Calculated properties

Task: estimate the r2SCAN on an unrelaxed geometry taken from a crystal result for gaseous Co(tBu-amd)2 (from the crystal with space group Aea2, 2 formula units per primitive cell).
Answer: energy of the S = 1/2 state relative to the S = 3/2 state 80 kJ/mol and energy of the S = 5/2 state relative to the S = 3/2 state 320 kJ/mol